| Crystal | System | Theory | Remark | Integrated IR absorption intensity per cell, polarised along the surface normal [km/mol] |
|---|---|---|---|---|
| amorphous SiO2 with 4.1 OH per nm² | band of the Si-O stretch of OH bonded to Si (the lower in wavenumber of 2 such; 2 modes per cell) at the reacting site after the step O-H* + SiMe3(OMe) → O-SiMe2(OMe)* + CH4, 1.5 nm² cell | r²SCAN+rVV10 | not checked against measurements; one small patch, and a learned potential made the glass; the product may have lower forms | 26 |